Simulation summary

Task: estimate the PBE result for a (010)-oriented MnSbS2Br surface (space group C2/m, no. 12) (t_film = 3.8 Å).
Answer: computed band gap 1.14 eV

Task: estimate the HSE06 result for the (11-20) surface of PbCdTe2 (space group R-3m) (8.8 Å film).
Answer: computed band gap 1.12 eV

Q: What does optB88-vdW give for a sheet of WMo2S6 (space group Cm) (2 layers)?
A: The computed band gap is 1.12 eV.

As measured, Ga2O3 (C2/m) has a band gap of 4.8 eV.
Task: estimate the WC result for β-Ga2O3.
Answer: computed band gap 2.10 eV